DFT results

## MgCdP4 (F222)
r2SCAN+rVV10 results
enthalpy of formation: -0.32 eV per atom

## hexagonal Ta₂Fe₃Co (P6₃/mmc)
DFT (r2SCAN) results
photon-energy span of the hyperbolic band: 0.00 eV
chroma: 2
lightness index L*: 82
a*: -1
b*: 2
minimum plasma energy over polarizations: 2.88 eV

## monoclinic Ca₂SnGeTe₄ (Cm)
hybrid DFT (HSE06) results
calculated electronic band gap: 0.80 eV

## orthorhombic RbCuS₂ (Cmcm)
DFT (r2SCAN) results
crystal density: 2.87 g/cm3
ΔE vs. competing phases: 65 meV per atom
cohesive energy (E_coh): 3.32 eV per atom

## monoclinic MnHg₂In₄Pb₂ (C2/m)
DFT (r2SCAN) results
enthalpy of formation: 0.04 eV per atom

## orthorhombic GaAlN₂ (Pmc2₁)
DFT (r2SCAN) results
G-modulus: 122 GPa
elastic modulus: 306 GPa

## tetragonal HfB₂O₅ (P4/nbm)
hybrid DFT (HSE06) results
calculated electronic band gap: 6.86 eV

## orthorhombic Na₃PO₄ (Pmn2₁)
DFT (PBEsol) results
crystal density: 2.48 g/cm3
ΔE vs. competing phases: -133 meV per atom

## KSbS2 (C2/c)
the Bethe-Salpeter equation (on r2SCAN's bands) results
lowest singlet exciton binding energy from the Bethe–Salpeter equation: 0.309 eV
E(first bright exciton) − E(S1): 152 meV
offset above S1 of the lowest singlet exciton that is not optically dark: 152 meV
total oscillator strength density of the lowest-lying bright exciton: 0.34 per nm³
oscillator strength of the first bright exciton along its strongest polarization direction: 1.0 per nm³
singlet–triplet energy gap ΔEST: 131.4 meV

## tetragonal K₄NaBa (P4mm)
revTPSS results
crystal density: 1.32 g/cm3
N(EF): 0.90 per eV per atom

## L12 Ni₃Pd
DFT (r2SCAN) results
enthalpy of formation: 0.04 eV per atom

## cubic Pb₃MnTe₄ (Pm3̄m)
r2SCAN+rVV10 results
net magnetization: 0.00 Bohr magnetons per atom

## monoclinic HgCdAs₂P₂ (C2), gap: HSE06, wavelength: 365, period: 100, width: 27, height: 150
Meep, on r2SCAN+rVV10 with the gap of HSE06 results
WGP ER (λ = 365 nm): 46.8 dB
wire-grid transmission for the passed polarisation at 365 nm: 66 %

## Cs2PbGe (P-42c)
DFT (r2SCAN) results
enthalpy of formation: -0.35 eV per atom

## tetragonal CaAg₆ (I4/mmm)
phonons alone in r2SCAN, at 300 K results
electron mean free path λ (300 K): 20.1 nm

## triclinic KNaLiP₇ (P1̄)
DFT (r2SCAN) results
crystal density: 1.94 g/cm3
ΔE vs. competing phases: 9 meV per atom
cohesive energy (E_coh): 3.17 eV per atom